First-principles data

formula, symmetry, system, theory, remark, electron affinity χ [eV]
orthorhombic strontium plumbate, No. 62, "(010) facet, outermost layer a half layer of O, subsurface SrO, from the bulk band edges", r²SCAN, -, 4.45
CaP4, No. 14, "(100) facet, outermost layer a half layer of Ca, subsurface P, from the bulk band edges", r²SCAN, -, 2.70
lithia, No. 62, "(100) facet, outermost layer Li, subsurface Li and 2 O, from the bulk band edges", HSE06, -, -3.03
dysprosium orthoferrite, No. 62, "(001) facet, outermost layer 2 O, subsurface O, from the bulk band edges", r2SCAN+U, 4f levels left out, 3.28
ScAlTeO6, No. 163, "(0001) facet, outermost layer a half layer of Sc, subsurface 3 O, from the bulk band edges", r²SCAN, -, 4.91
Cu2NiO4, No. 15, "(021) facet, outermost layer a half layer of O, subsurface a half layer of Cu, a half layer of O and O, from the bulk band edges", r2SCAN+U, -, 6.33
CH3CoNa3O7P2, No. 11, "(110) facet, outermost layer H, subsurface NaO (out of NaHO2) and O, from the bulk band edges", r2SCAN+rVV10, -, 1.86
cubic potassium hexabromoplatinate, -, "(110) facet, outermost layer 2 Br, subsurface K2PtBr2, from the bulk band edges", HSE06, -, 5.36
CaYCuSe2S, No. 63, "(001) facet, outermost layer a half layer of CaCuS, subsurface Se, from the bulk band edges", r²SCAN, -, 3.62
Tl3BiCl6, P42/m, "(110) surface, ending in half a plane of Tl over Cl, from the bulk band edges", HSE06, -, 2.97
Ca2NiWO6, No. 14, "(001) facet, outermost layer Ca2O2, subsurface 2 O, from the bulk band edges", r2SCAN+U, -, 1.41
MgGa2SnN4, I-42m, "(101) surface, ending in half a plane of Mg over N, from the bulk band edges", r²SCAN, -, 3.87